Crystal & Space group & System & Method & Result \\
\hline
AlSiO3 & P-31m, #162 & - & AM05 & CBM effective mass 1.07 m₀ \\
SnIr & Pm-3m, #221 & - & r2SCAN meta-GGA & E_form 0.13 eV per atom \\
ordered HgSe0.75S0.25 & Cc, #9 & - & DFT-LDA & median energy of optical transitions 3.572 eV \\
1T-TiSe2 & P-3m1 & +1.5% uniaxial strain along [11-20] & r²SCAN+D3(BJ) & density of states within about 0.2 eV of the Fermi energy 0.215 states/eV per atom; average vF 3.074 10⁵ m/s; strain energy 1.583 meV per atom; σ (uniaxial, tension positive) 1.629 GPa \\